{"formula": "gas-phase adduct of NiCl2 with SiH4 preceding oxidative addition to form NiH(SiH3)Cl2", "case": "spin triplet", "xc": "PW6B95-D3(BJ)//ωB97X-D3(BJ)", "remark": "not checked against measurements", "298 K enthalpy referenced to the isolated reactants [kJ mol⁻¹]": -25.8}
{"formula": "one Cl atom on ML h-BN (freestanding, no defects)", "xc": "r²SCAN+rVV10", "remark": "r2SCAN+rVV10 missed the one such barrier measured; bonds of the sheet break open; the atom probably desorbs more easily than it passes", "energy barrier from its landing spot through the sheet to the opposite side [eV]": 9.40}
{"formula": "O-vacancy defect with both H and F introduced, close to the am-SiO2/am-InGaZnO4 interface in model 2", "case": "5.7 angstroms inside the SiO2 (amorphous) from interface 1", "xc": "HISS", "remark": "one site in one model; not checked against measurements", "binding energy (positive if bound) relative to a free H atom and a free F atom (charge 0 before and after) [eV]": 8.12, "binding energy (positive if bound) relative to a free H atom and a free F atom (Fermi level at the VBM of amorphous InGaZnO4) [eV]": 3.91, "binding energy (positive if bound) relative to a free H atom and a free F atom (Fermi level at mid-gap of amorphous InGaZnO4) [eV]": 7.47, "binding energy (positive if bound) relative to a free H atom and a free F atom (Fermi level at the CBM of amorphous InGaZnO4) [eV]": 8.12}
{"formula": "AlN", "case": "complex formed by a substitutional oxygen impurity at the nitrogen site and a vacant aluminum site (O(N)–Va(Al)), charge -1, spin 1/2, about C1 symmetry, nucleus: Al with 4 N at 1.87 to 1.89 Å, 1.88 Å from the atom with the most spin", "xc": "PBEsol on HSE06 geometries", "remark": "the isotropic part lacks core polarization", "isotropic component of the aluminum-27 hyperfine interaction [MHz]": -18.3, "²⁷Al dipolar hyperfine coupling b (A_∥ = a_iso + 2b) [MHz]": 1.07}